Sc2CdO4 [No. 227], under 4 GPa pressure by CHGNet 0.3.0 (machine-learned potential) → bulk modulus 150 GPa
Ir7Co [Fm-3m] by PBEsol → bulk modulus 352 GPa
SnPd3Te6 [R3m] by MACE-MPA-0 (machine-learned potential) → bulk modulus 43 GPa
SnHf2GeO8 [No. 65] by PBEsol → bulk modulus 217 GPa
Fr2TiH6 [P-3m1], on the lattice of Fr2HfH6 by r2SCAN → bulk modulus 10 GPa
PbCdLi2O4 [No. 74], Imma atomic arrangement with 62% mixed pairs by SevenNet-l3i5 (machine-learned potential) → bulk modulus 94 GPa
Ag7Si2 [No. 164] by PET-OMat-S (machine-learned potential) → bulk modulus 87 GPa
Fe2NbTi3 [No. 123] by HSE06 → bulk modulus 183 GPa
Ir5ZrHf4 [No. 123] by PET-OMat-S (machine-learned potential) → bulk modulus 195 GPa
Zn2Mg2S3Se [No. 35] by PBEsol → bulk modulus 65 GPa
Ga5PAs4 [No. 166] by PET-OMAD-S (machine-learned potential) → bulk modulus 79 GPa
V2TaIr9 [P4/mmm] by SevenNet-0 (machine-learned potential) → bulk modulus 303 GPa